When RuNiSi4 (space group C2/m) is calculated with PBE, the volume per atom is 14 Å³ per atom.
We ran MACE-MPA-0 (machine-learned potential) on the (010) surface of HfTiSe4 (space group Pc) (12.9 Å film) and found that its surface formation energy is 0.6 J m⁻².